| Compound | Case | Functional | Remark | Result |
|---|---|---|---|---|
| 2×2 Si(111) (adatoms plus rest atoms), clean | etch step CH2F2(g) → CH2F (on 1 Si) + F (on 1 Si) (CH2F2 breaking its C-F bond), 1.54 nm² surface cell | HSE06-D3(BJ)//r2SCAN+rVV10 | not checked against measurements | energy of adsorption before the reaction step (negative if bound) -0.26 eV; reaction energy from the separated reactants to the product -3.30 eV |
| the aqueous reaction H2O + Al(OH)2(NHAlF2(H2O))(H2O) → Al(OH)2(NH2)(H2O) + AlF2(OH)(H2O) | undissociated molecules at 1 mol/L in pure water, no explicit solvent | LC-ωPBE-D3(BJ)/SMD//B3LYP-D4 | checked against only a few measurements | free-energy change ΔG from reactants to products at 25 °C -26.4 kJ/mol |
| a-In–Ga–Zn–O with cation ratio In:Ga:Zn = 2:1:2 | O atom (bonded to 2 In and 1 Zn at 1.91 to 2.06 Å), pristine, quenched model 5 | DFT-r2SCAN | such values missed their lab check; a learned potential made the glass | nuclear quadrupole coupling constant C_Q of ¹⁷O 4.88 MHz; electric-field-gradient (EFG) asymmetry η 0.65 |
| reaction Ni(tmeda)Cl2* → NiCl2* + tmeda* on Al/Ni-terminated NiAl(110) precovered with 6.1 Cl per nm² | 1.64 nm² cell, tmeda: tetramethylethylenediamine | rev-vdW-DF2 | this method missed its lab check on clean surfaces' barriers; the barrier may be too high, as the path starts above the reactants' lowest state; the search may have missed a lower arrangement of the layer; the path may rise further; only an estimate, as no saddle converged | forward barrier E_a,fwd, referenced to the adsorbed reactant 0.72 eV |